Compound; System; Functional; Remark; Result
monoclinic hafnium dioxide; complex of substitutional tin on the hafnium site and substitutional tin on the hafnium site (Sn_Hf–Sn_Hf), charge +1, spin 1/2, about C1 symmetry, nucleus: Sn with 6 O at 2.03 to 2.20 Å, part of the defect, 3.88 Å from the atom with the most spin; DD-PBE0 on HSE06 geometries; -; site spin magnetisation (Voronoi-cell integration) -0.001 electrons
interstitial H in amorphous In-Ga-Zn oxide (In:Ga:Zn = 3:1:2); 168-atom sample no. 7, Fermi level at the conduction band minimum, against ½H2; DFT-r2SCAN; "a learned potential made the glass; the activation energy is too high, to judge by measurements"; E_f + Em (lowest formation energy, long-range migration barrier), q = +1 -0.12 eV
bare rutile GeO2(110); etch step CH2F2(g) → CH2F (on 1 O) + F (on 1 Ge) (CH2F2 breaking its C-F bond), 1.07 nm² cell; HSE06-D3(BJ)//r²SCAN+rVV10; "not checked against measurements; sensitive to the slab's thickness"; "barrier height ΔE‡ above the adsorbed pre-reaction complex 1.39 eV; ΔETS vs. isolated reactants 0.76 eV; reverse activation barrier 2.63 eV; overall reaction barrier, taken as the greatest climb from any state to one after it 1.39 eV"
bulk CdTe (F-43m) in which 3.12% of the tellurium sites are occupied by chlorine (impurity density 4.5×10²⁰ cm⁻³); ordered neutral dopants, r2SCAN+rVV10 lattice parameters of the pristine host, spin-orbit coupling neglected; HSE06 on r²SCAN geometries; "this method missed its lab check; the Fermi level is uncertain; the sampled k-points may miss some valleys"; "height of the Fermi level above the valence band top 2.421 eV; blue shift of the absorption edge 0.985 eV"